When a (11-20)-oriented surface of Pd-Ag compound PdAg (P-6m2, no. 187) (film thickness 4.2 Å) is calculated with GGA-PBEsol, the density of states within about 0.2 eV of the Fermi level is 0.859 states/eV per atom. We ran DD-r2SCANH on a Cu substitutional on Hg in hexagonal HgO (1 of 12 replaced) and found that its theoretical widest gap near the Fermi level is 2.803 eV, its theoretical gap between filled and empty levels is 2.803 eV, its net spin moment of the cell is 1 μB and its largest spin moment on one atom is 0.749 μB. When undoped HgO (Pnma) is measured, the band gap is 2.2 eV. When a Ga substitutional on Ge in Ba2GeO6Zr (Fm-3m, no. 225) (1 of 4 replaced) is calculated with GGA-PBEsol (remark: doubtful), the net spin moment of the cell is 0.283 μB and the largest spin moment on one atom is 0.024 μB. We ran r²SCAN on Ga substituting for Sn in Ag6InSn (P-6m2) (1 in 6) and found that its lattice constant a is 5.962 Å, its lattice constant c is 4.793 Å, its mean distance from the doped site to its 12 nearest neighbours is 2.918 Å and its change in volume per atom is -0.799 %. We ran GGA-PBEsol on a neutral Ti-site vacancy (site 4 of 4) in Ti-Ru compound Ti3Ru2 (P4/mmm, no. 123) (40-atom cell, Ru-rich growth conditions) and found that its defect formation energy is 2.19 eV. When a (100)-oriented surface of La-Ni-Cu compound La3Ni7Cu2 (C2/m, no. 12) (film thickness 12.3 Å) is calculated with r2SCAN+rVV10, the surface energy is 1.64 J/m2. When the (010) surface of Sn5BiSe6 (C2/m) (12.4 Å film) is calculated with HSE, the density of states within about 0.2 eV of the Fermi level is 0.251 states/eV per atom. When a Te substitutional on Se (site 1 of 2) in Cu3PSSe3 (Cm, no. 8) (1 of 12 replaced) is calculated with TM (remark: doubtful: it includes the strain energy of another functional's geometry), the substitution energy is 0.42 eV. When a (100)-oriented surface of Pd-Au-Cu compound Pd3Au3Cu2 (Immm, no. 71) (film thickness 9.8 Å) is calculated with rev-vdW-DF2, the density of states within about 0.2 eV of the Fermi level is 0.531 states/eV per atom. When a (100)-oriented surface of Ba-Pt-In compound BaPtIn3 (P4/nmm, no. 129) (film thickness 4.8 Å) is calculated with HSE12s (remark: doubtful), the density of states within about 0.2 eV of the Fermi level is 0.472 states/eV per atom. When a neutral Ni-site vacancy in ScCo2NiC (scandium cobalt nickel carbide) (P4/mmm, no. 123) (supercell of 30 atoms) is calculated with optB88-vdW, the density of states within about 0.4 eV of the Fermi level is 0.606 states/eV per atom. We ran GGA-PBEsol on the (101) surface of Y5NiAu4 (P4/mmm) (13.8 Å film) and found that its surface energy is 1.27 J/m2.